Simulation summary

Within SevenNet-0 (machine-learned potential), LiCu (Pm-3m) is found to have a ΔE_f of 0.02 eV/atom.

Within PET-OMAD-S (machine-learned potential), HfWSiC (Pmmm, no. 47) is found to have a wavenumber of the lowest-lying optical phonon at the Brillouin zone centre (negative if imaginary) of -276.0 cm^-1.

Au2In3Sb (R3m, no. 160) (+1% biaxial strain in the (0001) plane) was studied in PBEsol, where its computed E_gap equals 0.00 eV.

Ge3N4 (I-43d) was studied in optB86b-vdW, where its computed E_gap equals 1.52 eV.

CoRh2O4 (Fd-3m, no. 227) (+1% biaxial strain in the (001) plane) was studied in r2SCAN, where its atomic volume equals 11.1 A^3/atom.

In5P4Sb (R3m) (+2% biaxial strain in the (11-20) plane) was studied in PBEsol, where its length of lattice vector c equals 53.26 Å, its crystal density equals 4.894 g/cm^3, its mean nearest-neighbour (NN) spacing equals 2.595 Å, its minimum first-shell distance around Sb equals 2.746 Å, its d_max from Sb to its first coordination shell equals 2.860 Å and its out-of-plane strain ε_⊥ for the (11-20) orientation equals -1.447 %.

Within PBE, Al4P3As (Cm, no. 8) (on the lattice of Ga4P3As) is found to have a computed E_g^dir of 1.740 eV.

Sc3In2N5 (R-3m, no. 166) (+1.6% biaxial strain in the (0001) plane) was studied in PBEsol, where its energy relative to the unstrained structure equals 7.880 meV/atom and its average in-plane stress (σ_xx + σ_yy)/2 (tensile > 0) equals 6.781 GPa.